According to r2SCAN+rVV10, a Nb substitutional on Bi (Nb_{Bi}) in rhombohedral Bi2Te3 (R-3m) has a Bader charge on Nb for defect charge state q = +2 of 1.46 e, a Bader charge on Nb for defect charge state q = +1 of 1.38 e, a Bader charge on Nb for defect charge state q = 0 of 1.25 e and a Bader charge on Nb for defect charge state q = -1 of 1.08 e.